formula & symmetry & method & result \\
\hline
CrTaSe5 (chromium tantalum selenide) & No. 11 & r2SCAN+rVV10 & mean Bader basin volume V_Bader of Cr 10.4 Å³; mean Bader basin volume V_Bader of Ta 12.9 Å³; mean Bader basin volume V_Bader of Se 25.5 Å³ \\
Y2Pd3Ga9 intermetallic & No. 15 & r²SCAN & mean Bader basin volume V_Bader of Y 15.8 Å³; mean Bader basin volume V_Bader of Pd 19.6 Å³; mean Bader basin volume V_Bader of Ga 16.6 Å³ \\
C10H6Cl6CuN2 & No. 15 & r2SCAN+rVV10 & mean Bader basin volume V_Bader of Cu 12.4 Å³; mean Bader basin volume V_Bader of C 9.8 Å³; mean Bader basin volume V_Bader of N 12.2 Å³; mean Bader basin volume V_Bader of H 5.8 Å³; mean Bader basin volume V_Bader of Cl 30.3 Å³ \\
Ca2PdCu3P4 & P-4m2 & r²SCAN & mean Bader basin volume V_Bader of Ca 12.9 Å³; mean Bader basin volume V_Bader of Pd 18.1 Å³; mean Bader basin volume V_Bader of Cu 12.9 Å³; mean Bader basin volume V_Bader of P 19.6 Å³ \\